{"compound": "Al3 Co2 Ti1(110)", "space_group": "P4/mmm, No. 123", "system": "7.9 Å film", "method": "r2SCAN", "density of states within about 0.2 eV of the Fermi level [states/eV per atom]": 0.421, "spin polarisation near the Fermi level [%]": 2.63, "largest spin moment on one atom [μB]": 1.257}
{"compound": "Ca1 In2 Ni2(100)", "space_group": "I4/mmm, No. 139", "system": "8.6 Å film", "method": "vdW-DF", "density of states within about 0.2 eV of the Fermi level [states/eV per atom]": 0.675}
{"compound": "Pt6 Rh2 Ru1(010)", "space_group": "C2/m, No. 12", "system": "7.7 Å film", "method": "r2SCAN+SOC", "density of states within about 0.2 eV of the Fermi level [states/eV per atom]": 1.452}
{"compound": "Rb2TcBr2I4", "space_group": "C2/m", "system": "(001) surface, 12.6 Å film", "method": "rVV10", "density of states within about 0.2 eV of the Fermi level [states/eV per atom]": 1.369}
{"compound": "P6 Sc5 Zr1(010)", "space_group": "C2/m, No. 12", "system": "16.7 Å film", "method": "PBEsol", "density of states within about 0.2 eV of the Fermi level [states/eV per atom]": 0.237}
{"compound": "Al1 Ir4", "system": "(100)-oriented slab, about 9 Å thick ({310} on the underlying cubic axes), with Pt for the outermost Ir", "method": "r2SCAN", "density of states within about 0.2 eV of the Fermi level [states/eV per atom]": 0.773}
{"compound": "Sc3RhGa3Si2", "space_group": "P-62m", "system": "(10-10) surface, 17.0 Å film", "method": "r2SCAN", "density of states within about 0.2 eV of the Fermi level [states/eV per atom]": 0.326}
{"compound": "Sc3Ag2Ga4", "space_group": "C2/m", "method": "r2SCAN", "density of states within about 0.2 eV of the Fermi level [states/eV per atom]": 0.536}
{"compound": "Ni5 Ti3(110)", "space_group": "P4/mmm, No. 123", "system": "10.8 Å film", "method": "vdW-DF3-opt2", "density of states within about 0.2 eV of the Fermi level [states/eV per atom]": 0.763}
{"compound": "Bi4 Te1 Y5(110)", "space_group": "I4/m, No. 87", "system": "13.9 Å film", "method": "PBEsol", "density of states within about 0.2 eV of the Fermi level [states/eV per atom]": 0.261}
{"compound": "HfGe2", "space_group": "P6222", "system": "(0001) surface, 16.3 Å film", "method": "PBEsol", "remark": "doubtful", "density of states within about 0.2 eV of the Fermi level [states/eV per atom]": 0.452}
{"compound": "CuO2", "space_group": "R-3m", "method": "rev-vdW-DF2", "density of states within about 0.2 eV of the Fermi level [states/eV per atom]": 0.927, "mean Fermi velocity [10⁵ m/s]": 2.197}
{"compound": "In2 Te1", "space_group": "C2/m, No. 12", "method": "optB88-vdW", "density of states within about 0.2 eV of the Fermi level [states/eV per atom]": 0.398}
{"compound": "Au6 Cu5 In1", "system": "(001)-oriented slab, about 13 Å thick ({110} on the underlying cubic axes)", "method": "r2SCAN", "density of states within about 0.2 eV of the Fermi level [states/eV per atom]": 0.267}
{"compound": "InSnBi", "space_group": "F-43m", "method": "LDA", "density of states within about 0.2 eV of the Fermi level [states/eV per atom]": 0.341, "mean Fermi velocity [10⁵ m/s]": 6.547}
{"compound": "SrMg2InSn", "space_group": "I4mm", "method": "AM05", "density of states within about 0.2 eV of the Fermi level [states/eV per atom]": 0.259}
{"compound": "Ca3 In1 O1(11-20)", "space_group": "P63/mmc, No. 194", "system": "13.7 Å film", "method": "HSE06", "density of states within about 0.2 eV of the Fermi level [states/eV per atom]": 0.508}
{"compound": "ordered SnAs0.8P0.2(100)", "space_group": "I4/mmm, No. 139", "system": "4.0 Å film", "method": "PBEsol", "remark": "doubtful", "density of states within about 0.2 eV of the Fermi level [states/eV per atom]": 0.440}
{"compound": "Nb1 Sc1 Si1(100)", "space_group": "P4/nmm, No. 129", "system": "9.6 Å film", "method": "BLYP", "density of states within about 0.2 eV of the Fermi level [states/eV per atom]": 1.151}
{"compound": "Ga2 Mo1 Ti2(101)", "space_group": "P4/mbm, No. 127", "system": "12.1 Å film", "method": "HSE12s", "density of states within about 0.2 eV of the Fermi level [states/eV per atom]": 0.469}
{"compound": "As1 Os1 Zr1(10-10)", "space_group": "P-62m, No. 189", "system": "17.0 Å film", "method": "r2SCAN", "density of states within about 0.2 eV of the Fermi level [states/eV per atom]": 0.499}
{"compound": "As1 Sc3 Te1(100)", "space_group": "P21/m, No. 11", "system": "19.2 Å film", "method": "LDA", "density of states within about 0.2 eV of the Fermi level [states/eV per atom]": 1.053}
{"compound": "Ag3 Sc1 Zn2(10-10)", "space_group": "P63/mmc, No. 194", "system": "11.6 Å film", "method": "PBEsol", "density of states within about 0.2 eV of the Fermi level [states/eV per atom]": 0.502}
{"compound": "Mo1 Pd1 Se6 Zr1", "space_group": "Cm, No. 8", "system": "isolated sheet, 1 layer", "method": "rVV10", "density of states within about 0.2 eV of the Fermi level [states/eV per atom]": 0.299}